Simulation summary

Within DFT (r2SCAN), the 14 O atoms (those within 4 Å of the defect) at an O vacancy holding two H (charge 0; as two H on metals; the missing O was bonded to 3 In and 1 Zn; nearest metals Zn at 1.9 Å, In at 2.2 Å, In at 2.2 Å, In at 2.3 Å and Zn at 3.0 Å) in amorphous InGaZnO4 (remark: not checked against measurements; a learned potential made the glass) is found to have a mean initial-state O 1s binding-energy shift (relative to the same atoms without the defect) of 0.07 eV.